Computed values

MgW6O12 (R-3), (11-20) surface | PET-MAD | E_ads(H₂, molecular) (MLIP energies and geometries) -0.56 eV
ordered Hf₀.₇₅Zr₀.₂₅Ni (Imm2) | DFT-r2SCAN | rms Fermi velocity 3.96 10⁵ m/s | Drude plasma frequency for E ∥ a 3.04 eV | plasma energy along the b direction 4.22 eV | plasma energy along the c direction 3.47 eV
Ti₈La₇Sb₈AsO₄₈ (P1) | DFT-HSE06 | theoretical Eg 3.91 eV
Ca₂Li₂SiTe (P2₁/c) | DFT-r2SCAN | calculated density 3.00 g cm⁻³ | crystal binding energy relative to isolated atoms 3.28 eV/atom
Zr₆K₂O₆N₃ (P3̄1m) | DFT-r2SCAN | magnetization M 0.00 μB per atom
Bi2MgS4 (Fd-3m) | r2SCAN+rVV10 | cell volume per atom 25.9 Å³ per atom
Ba6ZnSnO2 (Pmma) | DFT-r2SCAN | calculated density 5.30 g cm⁻³ | energy above the convex hull of competing phases 28 meV per atom | crystal binding energy relative to isolated atoms 3.64 eV/atom | N(EF) 0.23 per eV per atom
CaAl2O4 (P21/m) | DFT-HSE06 | theoretical Eg 5.33 eV